{"compound": "tetragonal LaPtSi", "space_group": "I4_1md, tetragonal", "method": "phonons alone in r2SCAN, at 300 K", "mean free path of electrons at 300 K in r2SCAN [nm]": 2.2}
{"compound": "tetragonal BaMg2Si2", "space_group": "I4/mmm, tetragonal", "method": "phonons alone in r2SCAN, at 300 K", "mean free path of electrons at 300 K in r2SCAN [nm]": 11.1}